| Crystal | Space group | Case | Theory | Remark | Result |
|---|---|---|---|---|---|
| amorphous HfO2 with 6.7 OH per nm² | - | Cl atom (bonded to Hf of the surface) of reacted Si(nPr)Cl3 (split into C3H7Cl2Si (on O) and Cl (on Hf)), coverage 0.84 per nm² | HSE06 ΔSCF on r2SCAN+rVV10 geometries | its lab check passed, but had no case like this; one small patch, and a learned potential made the glass; other products may be lower | binding energy Eb of the chlorine 2p3/2 level with respect to the vacuum level of the surface without adsorbates (calibrated to one measured line) 202.80 eV |
| clean 2×1-reconstructed Si(001) | - | reaction NH3(g) → NH2* + H* (dissociative adsorption) at facing atoms of two dimer rows (bare Si and bare Si), 2.36 nm² cell | r2SCAN+rVV10 | the path was followed in a higher electronic state | change in the cell's outward dipole (with the products adsorbed, from the surface before the step) 0.31 e Å |
| intermediate for Ge-O bond breaking in wet etching of GeO2 by aqueous OH⁻ (cluster model Ge(OH)3-OGe(OH)3) | - | 3 further explicit waters, etchant at 1 mol/L, associative path; at this point: adduct | B3LYP-D4/C-PCM | - | distance between the central Ge and the leaving O 1.908 Å |
| β-Ga2O3 | C2/m | La on Ga's site, on the 4i site with 6 O neighbours at a mean 2.00 Å | r2SCAN with HSE06 band edges | - | only stable charge state 0.00 e |
| dissociative electron attachment to gas-phase GeF3Cl yielding Cl⁻ and GeF3 | - | - | CCSD(T)//ωB97X-D3(BJ) | not checked against measurements | 0 K thermochemical threshold energy 0.56 eV |
| reaction Rh(C2H4)2Cp(g) + 1/2 H2(g) → Rh(s) + CpH(g) + 2 C2H4(g) | - | - | rev-vdW-DF2 | this method missed its lab check, putting depositions too far uphill | reaction energy without zero-point or thermal corrections 0.31 eV; reaction Gibbs energy at 200 °C with all gaseous species at partial pressures of 1 bar -0.92 eV; reaction Gibbs energy at 300 °C with all gaseous species at partial pressures of 1 bar -1.16 eV; reaction Gibbs energy at 400 °C with all gaseous species at partial pressures of 1 bar -1.40 eV |
| rutile TiO2 codoped with 1 Al_Ti and 1 F_O per 16 f.u. | - | lowest arrangement found, stress-free, space group Cm, the ideal rutile cell's axes a ≤ b | DFT (LDA) | not checked against measurements; the cell is polar, so this may be a frozen ferroelectric's response; undoped rutile TiO2 comes out much too soft; includes local shifts around the defects | formal-charge ionic polarization 4.1 μC cm⁻² |
| 2H-filled V_O in a-InGaZnO4 (cooled at 270 K/ps) | - | mean over sites | HSE06 (relaxed in HSE06) | a learned potential made the glass; not checked against measurements; a larger cell would probably lower r2SCAN's barrier at some sites | lowest one-step barrier height ΔE‡ for converting a pair of M–H species to H2 (q = 0) 1.69 eV |
| gas-phase reaction Sc(NMe2)3 → Sc(NMe2)2 + NMe2 | - | - | a collision-limit estimate on ωB97M-V//PBE0-D3(BJ) | not checked against measurements | maximum possible log10 k∞ at 200 °C, k∞ in s⁻¹ -20.4; maximum possible log10 k∞ at 300 °C, k∞ in s⁻¹ -13.4; maximum possible log10 k∞ at 400 °C, k∞ in s⁻¹ -8.4 |
| Al2Ti | Cmmm, No. 65 | exchange of a host Al atom with a neighboring Al vacancy, 2.88 Å jump with fractional vector 0, -0.17, 0.5, from the 2b Al site to the 4j Al site, with the a axis shorter than b | DFT-PBEsol | not checked against measurements | migration barrier 1.04 eV; saddle-point energy relative to the final state of the forward jump 1.59 eV |
| Al | Fm-3m, No. 225 | interstitial nitrogen, under 1 bar of N2, if no compound forms | DFT-r2SCAN | this method missed its lab check on heats of solution; beyond the dilute limit, so only a formal value | log₁₀ solubility of N (N/host atomic ratio) at 100 °C 6.7; log₁₀ solubility of N (N/host atomic ratio) at 400 °C 1.8; log₁₀ solubility of N (N/host atomic ratio) at 800 °C -0.4 |
| amorphous indium-zinc oxide (1:3 In:Zn) | - | O atom (bonded to 1 In and 3 Zn; to 2 In and 2 Zn without the defect; 3.09 Å from the defect) at interstitial H (charge -1; as a hydroxyl; nearest metals Zn at 2.3 Å, Zn at 2.3 Å, Zn at 2.4 Å, Zn at 2.5 Å and Zn at 2.7 Å) | LAK on r2SCAN geometries | such values missed their lab check; a learned potential made the glass; it may ionize in a larger cell; metals trap two of the electrons, and in HSE06 such forms are almost never as stable as charge +1; includes a lasting rearrangement of the glass; the sign means little, as η is near 1 | ¹⁷O QCC (C_Q) 2.68 MHz |
| SiH3I(ads) → SiH2I(ads) + H(ads) on Si-terminated tetragonal WSi2(112) | - | - | RPBE//rev-vdW-DF2 | not checked against measurements | surface reaction energy ΔE, each adsorbate in its own cell -1.19 eV |
| hafnon (HfSiO4) | - | copper dopant on a hafnium site, in its lowest form at each charge | DD-r2SCAN | not checked against measurements | ε(-3/-2) − Ev 6.49 eV; dε(-2/-3)/dP, referenced to the VBM 55 meV/GPa; ∂(E_CBM − ε(-2/-3))/∂P -31 meV/GPa |
| slab model of the orthorhombic Pca21 Hf0.5Zr0.5O2 (111) surface (free-standing, 5 cation layers) | - | polar axis c, Hf and Zr in alternate planes, with 1 × (F⁻ added on the positive face and H⁺ added on the negative face) per 45 Å² cell | r2SCAN+rVV10 | not checked against measurements | mean cation–O bond length for 4-coordinate O on the positively polarized surface 2.18 Å; average Bader charge of O_4c on the P+ surface -1.35 e |
| wurtzite Al0.75Sc0.25N doped with 8.33% B on the cation sites | - | (0001) film at -2% biaxial strain, one quasi-random Al32Sc12B4N48 cell | r2SCAN+rVV10 | - | Q_Bader(Al), mean 2.50 e; Q_Bader(B), mean 2.26 e; Q_Bader(Sc), mean 1.87 e; Q_Bader(N), mean -2.32 e |